DFT results

| Compound | Symmetry | System | Functional | Remark | Surface energy σ [J m⁻²] | observed |
|---|---|---|---|---|---|---|
| Y₃RhPd₂Sn₃ (10-10) | P-62m | 13.0-Å-thick slab | LDA | doubtful: it includes the strain energy of another functional's geometry | 1.61 | - |
| CdHg2Se3 | Cc | (010) surface, 6.5 Å film | HISS | doubtful: it includes the strain energy of another functional's geometry | 0.30 | - |
| Li₂BaSrBi₂ (11-20) | P-3m1 | 9.9-Å-thick slab | BEEF-vdW | doubtful: it includes the strain energy of another functional's geometry | 0.56 | - |
| CaMgCu₂P₂ (11-20) | P-3m1 | 7.9-Å-thick slab | HSE | doubtful: it includes the strain energy of another functional's geometry | 0.86 | - |
| BaMg3 | P63/mmc | (0001) surface, 8.1 Å film | SevenNet-0 (machine-learned potential) | - | 0.36 | - |
| Sr2Ag2Ga | C2/c | (100) surface, 10.0 Å film | r²SCAN | - | 0.59 | - |
| AgIn2Te3I | Cm | (010) surface, 6.7 Å film | GGA-PBEsol | - | 0.37 | - |
| Ru₅Rh (010) | Cm | 4.0-Å-thick slab | GGA-PBEsol | - | 3.50 | - |
| Rb₂TeCl₆ (101) | I4/m | 11.8-Å-thick slab | GGA-PBEsol | - | 0.06 | - |
| Sc₂Rh₆B (111) | Fm-3m | 18.3-Å-thick slab | r2SCAN+SOC | doubtful: it includes the strain energy of another functional's geometry | 2.27 | - |
| Ta (0001) | P6₃/mmc | 5.0-Å-thick slab | r²SCAN | - | 3.60 | Ta (Im-3m): mean surface energy = 2.5 J/m² (solid-vapor, at the melting point) |
| Cu4Al | P-3m1 | (0001) surface, 20.3 Å film | HSE | doubtful: it includes the strain energy of another functional's geometry | 1.54 | - |
| Ti₂PdSi₂ (100) | P4/mbm | 9.3-Å-thick slab | MS-B86bl | doubtful: it includes the strain energy of another functional's geometry | 2.13 | - |
| LuTeH (11-20) | P-6m2 | 7.7-Å-thick slab | r²SCAN | - | 0.73 | - |
| Ni₃Au₂CuSn₆ (10-10) | P-3m1 | 7.0-Å-thick slab | GGA-PBEsol | - | 1.06 | - |
| RhAl₃ (11-20) | P6₃/mmc | 10.6-Å-thick slab | HSE | doubtful: it includes the strain energy of another functional's geometry | 1.32 | - |